DFT results

Calculations on GdCoPbSi₂ (gadolinium cobalt lead silicide) (Fmm2, orthorhombic) with PBEsol yield a DOS within ~0.4 eV of EF of 0.702 states/eV per atom, a spin polarization near the Fermi level of -48.45 %, a GH of 41.96 GPa, a Young's modulus (Voigt–Reuss–Hill average) of 110.8 GPa, a largest single-site spin moment (m_max) of 6.923 μB and a ΔH_mix relative to GdCoSi₃ (I4mm) and GdCoPb₃ (I4mm) of 167.8 meV/atom.
Calculations on nitrogen on the oxygen site (N_{O}) (site 2 of 5) in La₂BiO₅ (lanthanum bismuth oxide) (C2, monoclinic) (on 1 of 20 sublattice sites) with HSE06 yield a calculated widest DOS gap near the Fermi level EF of 1.761 eV, a calculated occupied-unoccupied gap of 1.761 eV, a total spin magnetic moment of the cell of 1 μB and a largest single-site spin moment (m_max) of 0.772 μB.
Calculations on Bi substituting for Mo (site 3 of 3) in a sheet of W2Mo3S2Se8 (1 in 6) with PBEsol yield an E_vac − EF of 4.9 eV.
Calculations on LaRhGa₄Si₂ (lanthanum rhodium gallium silicide) (P4/mmm, tetragonal) with LDA yield an average volume per atom of 18 Å3/atom.
With r²SCAN, we obtain for CaAu₂Al intermetallic (R3̄m, rhombohedral) a unit cell dimension a of 4.460 angstrom, a unit-cell parameter c of 15.07 angstrom, a ρ of 8.847 g cm⁻³, a mean distance to the closest neighbouring atom of 2.769 angstrom and a minimum interatomic distance of 2.648 angstrom.
Calculations on KRhSeS (C2/m, monoclinic) with PET-OMat-S (machine-learned potential) yield an average volume per atom of 22 Å3/atom.
With HSE06, we obtain for CsYbCl₃ (cesium ytterbium chloride) (R3̄m, rhombohedral) a calculated widest DOS gap near the Fermi level EF of 3.058 eV and a calculated occupied-unoccupied gap of 3.058 eV.
With WC, we obtain for the (010) surface of MgPb4Se5 (C2/m) (8.4 Å film) a calculated bandgap energy of 1.4 eV.
Calculations on TiPdIn intermetallic (P6₃/mmc, hexagonal) with r²SCAN yield a DOS within ~0.4 eV of EF of 0.709 states/eV per atom.
Calculations on lutetium on the titanium site (Lu_{Ti}) (8-fold site) in hexagonal pentatitanium trisilicide (on 1 of 20 sublattice sites) with PBEsol yield a DOS within ~0.4 eV of EF of 0.719 states/eV per atom.
With PBEsol, we obtain for CuMn2GeO6 (R3) an average volume per atom of 10 Å3/atom.
Calculations on a neutral missing iodine atom (V_{I}) in TiClI₂ (Cmcm, orthorhombic) (pure-element reservoirs, 32-atom supercell) with rVV10 (remark: doubtful) yield an energy of formation of 2.4 eV.
Calculations on the (112̄0) surface plane of RaWF₆ (radium tungsten fluoride) (R3̄m, rhombohedral) (3.8 Å thick) with HSE06 yield an E_vac − E_VBM of 4.2 eV.
Calculations on a neutral missing nickel atom (V_{Ni}) in RhCo₅Ni₂ intermetallic (Pmmn, orthorhombic) (pure-element reservoirs, 32-atom supercell) with PET-OMat-S (machine-learned potential) yield an energy of formation of 1.7 eV.
With r2SCAN+rVV10, we obtain for I substituting for Te (site 3 of 4) in TiMo3Te8 (Pmm2) (1 in 16) a DOS within ~0.4 eV of EF of 0.346 states/eV per atom.
Calculations on a neutral S vacancy (site 2 of 4) in Pt2S2SeTe (Cm) (36-atom cell) with rVV10 yield a DOS within ~0.4 eV of EF of 0.326 states/eV per atom.